formula  symmetry  case  method  remark  result
B4 Hf1 Ta1  #191  vanadium dopant on a hafnium site, 1/4 substitution  r2SCAN+rVV10  -  density of states within about 0.4 eV of the Fermi level 0.248 states/eV per atom; spin polarisation near the Fermi level 12.45 %; net spin moment of the cell 1.5 μB; largest spin moment on one atom 1.322 μB
Sc6InGa5  Immm  neutral Sc vacancy (next to 6 Ga, 2 In and 6 Sc), 24-atom cell  r2SCAN meta-GGA  -  mean outward shift of the defect site's first shell of neighbours -0.120 Å; largest shift of a host atom 0.471 Å
Sc2GeTe  R3m  (11-20) surface, 7.9 Å film  r2SCAN meta-GGA  -  density of states within about 0.2 eV of the Fermi level 0.228 states/eV per atom
D019 Co3Pt  #194  V_Pt⁰ defect, 24 atoms per supercell  DFT (PBEsol)  -  density of states within about 0.4 eV of the Fermi level 0.939 states/eV per atom; spin polarisation near the Fermi level -58.45 %; net spin moment of the cell 33.41 μB; largest spin moment on one atom 1.842 μB
CaMg2Cu2  C2/m  neutral Mg-on-Cu antisite, 45-atom cell, from the pure elements  vdW-DF3-opt2  doubtful: it includes the strain energy of another functional's geometry  formation energy 0.68 eV
Ta3CN2  P-6m2  Si substituting for C, 25% Si  DFT (PBEsol)  -  density of states within about 0.4 eV of the Fermi level 0.325 states/eV per atom
S1 Sn1 Te1  #160  Ga_Sn defect (3-fold site), 1/8 substitution  r2SCAN meta-GGA  -  density of states within about 0.4 eV of the Fermi level 0.287 states/eV per atom
Al1 As6 Ga2 In3  #3  Cd_In defect (site 2 of 2), 1/6 substitution  r2SCAN meta-GGA  -  lattice constant a 5.818 Å; lattice constant b 5.953 Å; lattice constant c 9.303 Å; mean distance from the doped site to its 4 nearest neighbours 2.614 Å; change in volume per atom -0.226 %
Co3 Pd9 V8  #8  -  PET-OMat-S (machine-learned potential)  -  shear modulus (Hill average) 58.17 GPa; Young's modulus (Hill average) 155.4 GPa; highest zone-centre vibration of the computed cell 249.6 cm⁻¹; energy of mixing from V2Co3 and V2Pd3 in the Cmcm structure 38.59 meV/atom; Poisson's ratio (Hill average) 0.336; longitudinal speed of sound in a polycrystal 5.032 km/s
ScZrN2  P4/mmm  -  r2SCAN meta-GGA  -  density of states within about 0.2 eV of the Fermi level 0.220 states/eV per atom; mean Fermi velocity 8.980 10⁵ m/s
La2Fe2O3S2  I4/mmm  (100) surface, 7.9 Å film  DFT (PBEsol)  -  mean distance to the nearest neighbour 2.171 Å; distance between the film's outermost nuclei 5.995 Å; shortest distance between two atoms 1.831 Å
Au1 Ir2 Zn3  #10  -  vdW-DF-C09  -  density of states within about 0.4 eV of the Fermi level 0.233 states/eV per atom
B1 Ga1 N1 P1  #12  2D form, 1L  r2SCAN+D3(BJ)-ATM  -  cleavage energy 0.38 J/m2
(100)-oriented Br2 Li4 O1 surface  #139  5.8 Å thick  HSE12s  -  ionization potential 6.65 eV
Ag1 Al3 Ti1  #160  V_Al⁰ defect (next to 3 Ag and 9 Al), relative to the pure elements, supercell of 35 atoms  SOGGA11  doubtful: it includes the strain energy of another functional's geometry  formation energy 0.50 eV
In8 La2 Rh1  #123  Ag_In defect (site 2 of 3), 12.5% Ag doping  DFT (PBEsol)  doubtful: the average over energy may be far from the value at the Fermi level itself, and can even change the other way  density of states within about 0.4 eV of the Fermi level 0.455 states/eV per atom